Calculated properties

According to PBE, AlNi (R3̄m) ((0001) biaxial strain, ε = +1.5%) has a DOS near EF (about ±0.2 eV) of 0.398 states/eV per atom, a mean Fermi speed of 6.422 10⁵ m/s, a strain-induced change in total energy of 4.090 meV/atom and an average in-plane stress (σxx + σyy)/2 (tensile > 0) of 3.773 GPa.